We ran DFT-r2SCAN on MnPtS2O8 (C2/m) (remark: doubtful: a missing or small moment may come from starting with too little spin, or none) and found that its net spin moment is 0.42 μ_B/atom.
When a (10-11) slab of Ta5Nb2Ni6 (slab thickness of about 8 Å, indexed in the ordered cell, Nb atoms nearest the surface replaced with Ti) is calculated with DFT-PBEsol, the net spin moment is 0.04 μ_B/atom.